Computed values

Crystal	System	Functional	Remark	Result
amorphous ternary oxide containing indium and zinc in a mole ratio of 1 to 5	Zn atom (bonded to 5 O; 3.76 Å from the defect) at an O vacancy (charge +2; the missing O was bonded to 4 Zn; nearest metals Zn at 1.9 Å, Zn at 2.0 Å, Zn at 2.1 Å, Zn at 2.5 Å and Zn at 2.9 Å)	DFT (r2SCAN)	not checked against measurements; a learned potential made the glass; without the cell's charged background, about 0.2 eV higher per unit of positive charge; with the core hole its sign may differ	initial-state Zn 1s binding energy relative to the average for zinc in the defect-free film 0.18 eV; initial-state ΔBE(Zn 1s) vs. the same atom without the defect 0.04 eV
the gas-phase dissociative electron attachment e⁻ + Ni(CO)2(OH2) → Ni(CO)(OH2)⁻ + CO	-	ωB97M-V//ωB97X-D3(BJ)	not checked against measurements	thermochemical threshold Eth(0 K) 0.96 eV
surface obtained from clean α-MoO3(010) by exchanging 7.0 O/nm² for 2 F apiece	cell area 1.29 nm²	RPBE//r²SCAN+rVV10	a rebuilt layer, which a real surface needn't reach; the slab may be too thin	E_vac(modified) − E_vac(unmodified), each relative to the potential deep in the slab -1.71 eV
GaN	Co interstitial defect, ground-state configuration along the migration path	DFT (PBEsol)	the supercell may bias an open shell's anisotropy; not checked against measurements	algebraically smallest eigenvalue of Pij, the elastic dipole tensor, in the +2 charge state with EF at the valence-band edge (positive if the crystal expands) 8.9 eV; P2 (principal elastic dipole components ordered P1 ≤ P2 ≤ P3, positive = expansive), q = +2, EF = E_VBM 16.2 eV; P_max(q = +2, EF = E_VBM), largest eigenvalue of the elastic dipole tensor (positive = expansion) 17.0 eV